| formula | space group | case | experiment | functional | result |
|---|---|---|---|---|---|
| Al1 Br2 I1 | C2/m | - | - | HSE06+D3 | calculated direct band gap 4.144 eV; arithmetic mean of the Voigt and Reuss shear moduli 8.02 GPa; polycrystalline Young's modulus (Hill) 20.36 GPa; isotropic Poisson ratio (VRH) 0.270 |
| 87R-SiC | R3m | +0.8% biaxial strain in the (0001) plane | unstrained SiC (3C, F-43m): smallest direct gap 6.0 eV (298 K) | HSE | calculated direct band gap 4.099 eV; strain energy E_s 2.546 meV/atom; avg. in-plane stress (+ = tension) 4.881 GPa |
| Ni2 Pt1 Ru3 | Pmma | lattice parameters set to Fe3PtNi2 values | - | HSEsol | calculated bandgap 0.0 eV |
| CoSn | C2/m | - | - | HSE | density of electronic states g(E) within roughly 0.2 eV on either side of the Fermi level 0.340 states/eV per atom |